Calculated properties

Calculations on an O atom (neighbours Zn at 1.97 Å (which has 4 O), Zn at 1.98 Å (4 O), In at 2.09 Å (5 O), Zn at 2.27 Å (4 O); 2.37 Å from the defect) at an O vacancy (charge 0; the missing O was bonded to 1 In and 3 Zn; nearest metals Zn at 1.7 Å, Zn at 1.9 Å, In at 2.0 Å, Zn at 2.5 Å and Ga at 3.5 Å) in amorphous InGaZnO4 (1 eV broadening, energy scale calibrated to ZnO's measured peak) with r2SCAN with half a core hole (remark: such values missed their lab check; a learned potential made the glass; it may ionize in a larger cell) yield a peak energy of the O K-edge absorption (5th of 5 peaks) of 542.0 eV.